Simulation summary

[GGA-PBEsol] Y2SnC [R-3m]: lowest optical phonon at the zone centre (negative if imaginary) = 78.42 cm⁻¹
[evGW0@PBEsol] W3MoS6Se2 [Imm2]: calculated widest gap near the Fermi level = 1.247 eV, calculated gap between filled and empty levels = 1.247 eV
[DFT-LDA] TiV2Mn [Immm, #71], neutral Mn vacancy, pure-element reservoirs, 36-atom supercell (remark: doubtful: it includes the strain energy of another functional's geometry): defect formation energy = 2.74 eV
[GGA-PBEsol] FeCo6Ni5 [Immm, #71], (001) surface, t_film = 15.5 Å: net moment = 1.33 μB/atom
[r²SCAN] Ca3Cu2Ga9 [C2/m, #12], neutral Ga vacancy (8-fold site), pure-element reservoirs, 28-atom supercell: defect formation energy = 1.21 eV
[DFT-LDA] ordered Mg0.25Zn0.75Rh [R-3m, #166], (11-20) surface, t_film = 10.6 Å: density of states within about 0.2 eV of the Fermi level = 0.967 states/eV per atom
[HSE] Sc3Rh [Pnma, #62], (100) surface, t_film = 9.8 Å: density of states within about 0.2 eV of the Fermi level = 1.104 states/eV per atom
[GGA-PBEsol] HfNbCS [P-6m2, #187], (11-20) surface, t_film = 5.0 Å: calculated band gap = 0.00 eV
[BEEF-vdW] USbBi [P4/nmm, #129]: density of states within about 0.4 eV of the Fermi level = 1.906 states/eV per atom, largest spin moment on one atom = 2.241 μB
[TM] BaZnTiSe4, (100) film, about 12 Å thick (on the ordered crystal's own axes): electron affinity = 4.07 eV
[GFN1-xTB (tight binding)] anti-CdI2-type Ti2O, W-for-Ti substitution, 1 in every 18 substituted: density of states within about 0.4 eV of the Fermi level = 2.550 states/eV per atom
[rev-vdW-DF2] Pd5In2Ge [Pbam, #55], (100) surface, t_film = 11.2 Å (remark: doubtful: it includes the strain energy of another functional's geometry): surface energy = 1.14 J/m2
[PET-OMAD-S+D3(BJ) (machine-learned potential)] Al2SnI2Br4 [P1]: shear modulus (Hill average) = 6.39 GPa, Young's modulus (Hill average) = 16.59 GPa, highest zone-centre vibration of the computed cell = 457.3 cm⁻¹, energy of mixing from Al2SnI6 and Al2SnBr6 in the R3 structure = -1.645 meV/atom, Poisson's ratio (Hill average) = 0.297
[GGA-PBEsol] Sr2MgGa3Al4 [C222, #21], Si-for-Ga substitution (5-fold site), 1 in every 9 substituted: density of states within about 0.4 eV of the Fermi level = 0.295 states/eV per atom
[r²SCAN] AuAg3In [R3m, #160], (11-20) surface, t_film = 7.4 Å: surface energy = 0.76 J/m2
[GGA-PBEsol] TaPt2Pd [Pmmn, #59], (001) surface, t_film = 14.5 Å: density of states within about 0.2 eV of the Fermi level = 0.467 states/eV per atom
[DFT-LDA] Pt7AlGe2 [I4/mmm], Sb substituting for Ge, 1 in 6 (remark: doubtful: it includes the strain energy of another functional's geometry): substitution energy = 0.52 eV
[r²SCAN] CaCuBi [P4/nmm], Sn substituting for Bi, 1 in 8: substitution energy = 0.05 eV
[SOGGA] HfNbN2 [P-6m2, #187]: density of states within about 0.4 eV of the Fermi level = 0.297 states/eV per atom
[rev-vdW-DF2] Mg4PdAl, (100)-cut slab, thickness of about 10 Å, with substitution of the outermost Mg by Cd: density of states within about 0.2 eV of the Fermi level = 0.418 states/eV per atom
[HSE] Ba2Cd [I4/mmm, #139], (110) surface, t_film = 14.8 Å: density of states within about 0.2 eV of the Fermi level = 0.988 states/eV per atom
[HSE] ordered AlP0.4As0.2Sb0.4 [Imm2, #44]: mean electron mass = 0.33 m_e
[r²SCAN] SrPo [Fm-3m, #225], (001) surface, t_film = 16.9 Å: electron affinity = 2.44 eV
[PET-OMat-S (machine-learned potential)] In4Ga4Al4P11N [Fmm2]: shear modulus (Hill average) = 42.59 GPa, Young's modulus (Hill average) = 107.5 GPa, highest zone-centre vibration of the computed cell = 543.2 cm⁻¹, energy of mixing from InGaAlN3 and InGaAlP3 in the Pmm2 structure = 36.57 meV/atom, Poisson's ratio (Hill average) = 0.262, Vickers hardness (empirical estimate) = 6.431 GPa
[GGA-PBEsol] CrAg3S4 [Fmm2, #42]: density of states within about 0.4 eV of the Fermi level = 0.344 states/eV per atom, spin polarisation near the Fermi level = 67.75 %, largest spin moment on one atom = 1.155 μB
[r2SCAN+rVV10] Li3VF6 [C2/c], neutral V-on-Li antisite (site 5 of 5), 60-atom cell: calculated widest gap near the Fermi level = 1.215 eV, calculated gap between filled and empty levels = 0.000 eV
[DFT-LDA] IrCo6Ni5 [Immm], (001) surface, 15.7 Å film: density of states within about 0.2 eV of the Fermi level = 1.477 states/eV per atom, spin polarisation near the Fermi level = -52.18 %, largest spin moment on one atom = 1.880 μB
[HSE] TiRh [Cmcm], (010) surface, 9.3 Å film (remark: doubtful: it includes the strain energy of another functional's geometry): surface energy = 1.94 J/m2
[rVV10] ordered Hf0.6Ti0.4S0.8Se1.2 [Cm, #8]: volume = 23.3 Å³/atom
[MACE-MPA-0 (machine-learned potential)] V4ZnAlC2 [Amm2, #38]: volume = 12.2 Å³/atom
[SevenNet-0 (machine-learned potential)] SrS2O [Aea2, #41]: volume = 23.8 Å³/atom
[HSE] BaSr2CrF8 [P-1], neutral Sr vacancy, 36-atom cell: calculated widest gap near the Fermi level = 4.123 eV, calculated gap between filled and empty levels = 4.123 eV, net spin moment of the cell = 10 μB, largest spin moment on one atom = 3.279 μB